First-principles data

Within r²SCAN+rVV10 with HSE06 band edges, lanthanum hafnate (110) deposited on silicon(110) is found to have a VBO (film relative to the substrate) of -3.13 eV and a CBO (film relative to the substrate) of 1.65 eV. Experimentally, the interface of Si with La2Hf2O7 has a valence band offset of 2.4 eV (Si's edge is the higher, film, internal photoemission) and a conduction band offset of 2.1 eV (La2Hf2O7's edge is the higher, film, internal photoemission).

HgCdTe2(100) [zincblende (110)] deposited on ceria(110) was studied in r²SCAN+rVV10 with HSE06 band edges, where its VBO (film relative to the substrate) equals 2.70 eV and its CBO (film relative to the substrate) equals -0.348 eV.